Calculated properties

perovskite SrZrO3 with 1 Sr vacancy and 1 O vacancy in 8 formula units (lowest arrangement found, stress-free, space group Pm) was studied in GGA-PBEsol (remark: not checked against measurements), where its lowest zone-center optical phonon (38-atom cell, no LO-TO splitting) equals 50 cm-1 and its highest zone-center optical phonon (38-atom cell, no LO-TO splitting) equals 805 cm-1.
BaTiO$_{3}$ (perovskite, 8 f.u.) with Er-for-Ti substitution (×2) and O vacancy (×1) (lowest in energy of the arrangements tried, cell shape and volume relaxed, space group P1) was studied in GGA-PBEsol (remark: not checked against measurements), where its lowest zone-center optical phonon (39-atom cell, no LO-TO splitting) equals 76 cm-1 and its highest zone-center optical phonon (39-atom cell, no LO-TO splitting) equals 824 cm-1.
Within GGA-PBEsol, perovskite BaTiO3 with 1 Zn for Ba in 8 formula units (stress-free, space group P4mm) (remark: not checked against measurements) is found to have a lowest zone-center optical phonon (40-atom cell, no LO-TO splitting) of 82 cm-1 and a highest zone-center optical phonon (40-atom cell, no LO-TO splitting) of 786 cm-1.
perovskite SrTiO3 with 1 Na for Sr and 1 Nb for Ti in 8 formula units (one quasi-random cell, stress-free, space group Cm) was studied in GGA-PBEsol (remark: not checked against measurements), where its lowest zone-center optical phonon (40-atom cell, no LO-TO splitting) equals 32 cm-1 and its highest zone-center optical phonon (40-atom cell, no LO-TO splitting) equals 845 cm-1.
Within GGA-PBEsol, rutile TiO2 with 4 V for Ti and 1 Ti vacancy in 16 formula units (lowest arrangement found, stress-free, space group C2) (remark: not checked against measurements) is found to have a lowest zone-center optical phonon (47-atom cell, no LO-TO splitting) of 40 cm-1 and a highest zone-center optical phonon (47-atom cell, no LO-TO splitting) of 914 cm-1.
perovskite BaTiO3 with 1 Zn for Ti and 2 Ta for Ti in 8 formula units (lowest arrangement found, stress-free, space group Cm) was studied in GGA-PBEsol (remark: not checked against measurements), where its lowest zone-center optical phonon (40-atom cell, no LO-TO splitting) equals 85 cm-1 and its highest zone-center optical phonon (40-atom cell, no LO-TO splitting) equals 804 cm-1.
Within GGA-PBEsol, RP-structured Ba$_{4}$Zr$_{3}$O$_{10}$ ((001) film at +2% biaxial strain, Cmce (No. 64, formerly Cmca)) (remark: not checked against measurements; its symmetry isn't settled) is found to have a lowest zone-center optical phonon (34-atom cell, no LO-TO splitting) of 21 cm-1 and a highest zone-center optical phonon (34-atom cell, no LO-TO splitting) of 746 cm-1.